Simulation summary

Mg2HgCdSe4 [I-42m, tetragonal], electrons in the conduction band; r2SCAN + SOC; S at carrier concentration 1e+18 cm⁻³ and T = 300 K -255 uV/K; S at carrier concentration 1e+19 cm⁻³ and T = 300 K -95 uV/K; S at carrier concentration 1e+20 cm⁻³ and T = 300 K -26 uV/K